Calculated properties

formula & space group & system & theory & remark & result & observed \\
\hline
GeTe$_3$Tl & P2$_1$/m & pressurized to 1 GPa & r2SCAN & doubtful: the cells may differ in a second way, such as a distortion that only some of them made, so their differences needn't come from the stated change & ρ$_{calc}$ 7.257 g/cm^3; average nearest-neighbor distance 2.998 Å; distance from tellurium to the closest atom in its first coordination shell 2.857 Å; maximum first-shell bond length around tellurium 3.641 Å; ΔV/V$_0$ -5.077 % & - \\
K$_3$MoO$_4$ & I$\bar{4}$3m & - & r2SCAN & - & ρ$_{calc}$ 3.156 g/cm^3; average nearest-neighbor distance 2.169 Å; lattice constant a 6.632 Å; average distance from the O site to the atoms in its nearest-neighbour shell 1.846 Å & - \\
Co$_{11}$Hf$_9$ & I4/m & - & r2SCAN & - & ρ$_{calc}$ 12.72 g/cm^3; average nearest-neighbor distance 2.577 Å; lattice constant a 9.481 Å; c-axis lattice parameter 6.548 Å; average distance from the Co site to the atoms in its nearest-neighbour shell 2.724 Å & - \\
AgCuS & Ima2 & - & r²SCAN+D3(BJ) & - & ρ$_{calc}$ 6.027 g/cm^3; average nearest-neighbor distance 2.282 Å; lattice constant a 7.605 Å; lattice constant b 8.033 Å; c-axis lattice parameter 7.341 Å; ⟨d$_{NN}$⟩ (Cu site, 2-fold coordination) 2.227 Å & AgCuS (stromeyerite, Cmcm): density 6.194 g/cm³ (X-ray density) \\
Au$_3$C$_6$KN$_6$Rh & P312 & - & r2SCAN & - & ρ$_{calc}$ 4.792 g/cm^3; average nearest-neighbor distance 1.466 Å; lattice constant a 6.751 Å; c-axis lattice parameter 7.806 Å; ⟨d$_{NN}$⟩ (Rh site, 6-fold coordination) 2.088 Å & - \\
Bi$_2$ClIS$_2$ & P3m1 & - & HSE06+D3 & - & ρ$_{calc}$ 5.734 g/cm^3; average nearest-neighbor distance 2.834 Å; lattice constant a 4.086 Å; c-axis lattice parameter 25.82 Å; ⟨d$_{NN}$⟩ (S site, 3-fold coordination) 2.721 Å & - \\
Cr$_8$Ni & I4/mmm & - & r2SCAN & - & ρ$_{calc}$ 7.814 g/cm^3; average nearest-neighbor distance 2.407 Å; lattice constant a 8.427 Å; c-axis lattice parameter 2.841 Å; ⟨d$_{NN}$⟩ (Ni site, 14-fold coordination) 2.624 Å & - \\
IrLaO$_6$Sb & P$\bar{3}$1c & - & r2SCAN & - & ρ$_{calc}$ 7.244 g/cm^3; average nearest-neighbor distance 2.056 Å; lattice constant a 5.305 Å; c-axis lattice parameter 10.33 Å & - \\
Se$_4$TaTi & C2/m & - & r²SCAN+rVV10 & - & ρ$_{calc}$ 6.787 g/cm^3; average nearest-neighbor distance 2.567 Å; lattice constant a 13.81 Å; lattice constant b 3.520 Å; c-axis lattice parameter 6.110 Å; cell angle beta (conventional cell) 116.2 deg & - \\
In$_8$Sn$_3$ & C2/m & - & r2SCAN & - & ρ$_{calc}$ 7.223 g/cm^3; average nearest-neighbor distance 3.238 Å & - \\
BiO$_2$S$_3$SbSr$_2$ & P$\bar{1}$ & ordered P$\bar{1}$ structure with 60% unlike-atom pairs & r2SCAN & - & ρ$_{calc}$ 5.166 g/cm^3; average nearest-neighbor distance 2.322 Å; lattice constant a 6.835 Å; lattice constant b 7.918 Å; c-axis lattice parameter 8.210 Å & - \\
EuFe$_5$ & P6/mmm & - & PBEsol & - & ρ$_{calc}$ 8.690 g/cm^3; average nearest-neighbor distance 2.482 Å; lattice constant a 4.962 Å; c-axis lattice parameter 3.863 Å; average distance from the Fe site to the atoms in its nearest-neighbour shell 2.430 Å & - \\